DFT results

| formula | system | functional | remark | activation energy E$_{a}$ measured from the adsorbed state [eV] | E(TS) − E(separated reactants) [eV] | activation barrier for the reverse reaction, starting from the adsorbed products [eV] |
|---|---|---|---|---|---|---|
| α-cristobalite SiO$_{2}$(101) at a hydroxyl coverage of 4.9 nm⁻² (one OH per silanol Si) | reaction O-Si(OH)(OEt)2* + H2O → O-Si(OH)2(OEt)* + EtOH (co-reactant's ligand exchange; following O-H* + Si(OEt)4 → O-Si(OEt)3* + EtOH and then O-Si(OEt)3* + H2O → O-Si(OH)(OEt)2* + EtOH; the grafted Si is bonded to one O of the surface), 1.63 nm² cell | r²SCAN+rVV10 | this method missed its lab check on barriers; a higher saddle may lie on the way | 1.22 | 0.41 | 1.13 |